We ran r2SCAN on TaCo4Ga3 (space group P4/mmm) and found that its modulus of elasticity in shear is 92 GPa and its Young's modulus E is 236 GPa.